First-principles data

We ran DD-PBE0 on HSE06 geometries on Si at the Zn position next to Ag at the Zn position in wurtzite zinc(II) oxide (charge +2, spin 1/2, about C1 symmetry, nucleus: Zn with 4 O at 1.96 to 2.02 Å, 2.95 Å from the atom with the most spin) and found that its zinc-67 nuclear quadrupole coupling constant (NQCC) is 9.50 MHz and its integrated spin magnetization in the atom's Voronoi volume is 0.006 electrons.